* HgZn2S3 (space group P3m1): WC average electron effective mass 0.09 m0